First-principles data

ZnCdSi2As4 (space group I-4, tetragonal); r²SCAN; m_pol (holes) 0.35 m_0
corundum-type Tm2S3; r²SCAN; m_pol (holes) 1.5 m_0
ZnSe (space group R3m, rhombohedral); r²SCAN; m_pol (holes) 1.1 m_0
ScMgYS4 (space group Imma, orthorhombic); r²SCAN; m_pol (holes) 1.8 m_0
Ca2SrBa3S6 (space group C2/m, monoclinic); r2SCAN+rVV10 and r2SCAN; m_pol (holes) 1.4 m_0
alpha-BeBr2; r2SCAN+rVV10 and r2SCAN; m_pol (holes) 5.5 m_0
Cd2HgSeS2 (space group Cmc2_1, orthorhombic); r2SCAN+rVV10 and r2SCAN; m_pol (holes) 1.2 m_0
Ga2CuAgTe2Se2 (space group C2, monoclinic); r2SCAN+rVV10 and r2SCAN; m_pol (holes) 0.64 m_0
AgLa3SiS7 (space group P6_3, hexagonal); r²SCAN; m_pol (holes) 2.7 m_0
ZnCdGe2P4 (space group I-4, tetragonal); r²SCAN; m_pol (holes) 0.46 m_0
Zn2SiO4 (space group R-3, rhombohedral); r²SCAN; m_pol (holes) 22 m_0
TaO2 (space group I4_1/a, tetragonal); r²SCAN; m_pol (holes) 10 m_0
LiAuS (space group Fddd); r²SCAN; m_pol (holes) 0.87 m_0
wurtzite-derived MgGeN2; r²SCAN; m_pol (holes) 1.9 m_0
Sb8Se3S9 (space group P-1, triclinic); r2SCAN+rVV10 and r2SCAN; m_pol (holes) 1.6 m_0
BaAlSi5O2N7 (space group P1); r²SCAN; m_pol (holes) 7.6 m_0
La3NSe3 (space group Pnma); r2SCAN+rVV10 and r2SCAN; m_pol (holes) 1.2 m_0
AlInZnTeSe3 (space group P1, triclinic); r2SCAN+rVV10 and r2SCAN; m_pol (holes) 0.47 m_0
half-Heusler TiNiSn (space group F-43m); r²SCAN; m_pol (holes) 1.3 m_0
CuBS2 (space group P2_1, monoclinic); r²SCAN; m_pol (holes) 1.8 m_0
AlInCu2Se2S2 (space group C2, monoclinic); r²SCAN; m_pol (holes) 1.4 m_0
AlIn7Sb8 (space group F-43m, cubic); r2SCAN+rVV10 and r2SCAN; m_pol (holes) 0.35 m_0
Ca2SnS4 (space group Pnma); r2SCAN+rVV10 and r2SCAN; m_pol (holes) 1.9 m_0
MgCa2SbAs (space group Cmc2_1, orthorhombic); r2SCAN+rVV10 and r2SCAN; m_pol (holes) 1.4 m_0